chromium–platinum neutral-atom pair in isolation, lowest electronic state found, head-on collision, by centre-of-mass energy by scalar-relativistic MP2 (remark: not checked against measurements; lacks spin-orbit coupling, which matters here; far from CCSD(T), as second order isn't enough) => minimum approach distance at an energy of 10 eV 1.470 Å
lithium–iridium neutral-atom pair in isolation, lowest electronic state found, head-on collision, by centre-of-mass energy by scalar-relativistic r2SCAN (remark: not checked against measurements) => minimum approach distance at an energy of 300 eV 0.536 Å, minimum approach distance at an energy of 1000 eV 0.353 Å, minimum approach distance at an energy of 3000 eV 0.2214 Å
phosphorus–gold neutral-atom pair in isolation, lowest electronic state found, head-on collision, by centre-of-mass energy by scalar-relativistic r2SCAN (remark: not checked against measurements) => minimum approach distance at an energy of 1000 eV 0.588 Å, minimum approach distance at an energy of 3000 eV 0.4126 Å
calcium–tellurium neutral-atom pair in isolation, lowest electronic state found, head-on collision, by centre-of-mass energy by scalar-relativistic Hartree-Fock (remark: not checked against measurements) => minimum approach distance at an energy of 1000 eV 0.608 Å, minimum approach distance at an energy of 3000 eV 0.4154 Å
copper–platinum neutral-atom pair in isolation, lowest electronic state found, head-on collision, by centre-of-mass energy by scalar-relativistic CCSD(T) (remark: not checked against measurements; lacks spin-orbit coupling, which matters here) => minimum approach distance at an energy of 1 eV 1.793 Å, minimum approach distance at an energy of 3 eV 1.711 Å, minimum approach distance at an energy of 10 eV 1.553 Å, minimum approach distance at an energy of 100 eV 1.102 Å
rubidium–lanthanum neutral-atom pair in isolation, lowest electronic state found, head-on collision, by centre-of-mass energy by scalar-relativistic r2SCAN (remark: not checked against measurements; r2SCAN's free La atom has a configuration that isn't the lowest in CCSD(T)) => minimum approach distance at an energy of 1 eV 2.556 Å, minimum approach distance at an energy of 3 eV 2.290 Å, minimum approach distance at an energy of 10 eV 1.951 Å, minimum approach distance at an energy of 30 eV 1.617 Å, minimum approach distance at an energy of 100 eV 1.267 Å
sodium–iron neutral-atom pair in isolation, lowest electronic state found, head-on collision, by centre-of-mass energy by scalar-relativistic ωB97M-V (remark: not checked against measurements) => minimum approach distance at an energy of 1 eV 1.927 Å, minimum approach distance at an energy of 3 eV 1.681 Å, minimum approach distance at an energy of 10 eV 1.383 Å, minimum approach distance at an energy of 30 eV 1.121 Å, minimum approach distance at an energy of 100 eV 0.856 Å, minimum approach distance at an energy of 300 eV 0.615 Å
bromine–tin neutral-atom pair in isolation, lowest electronic state found, head-on collision, by centre-of-mass energy by scalar-relativistic MP2 (remark: not checked against measurements) => minimum approach distance at an energy of 1 eV 1.918 Å, minimum approach distance at an energy of 3 eV 1.843 Å, minimum approach distance at an energy of 10 eV 1.679 Å, minimum approach distance at an energy of 30 eV 1.455 Å, minimum approach distance at an energy of 100 eV 1.166 Å, minimum approach distance at an energy of 300 eV 0.918 Å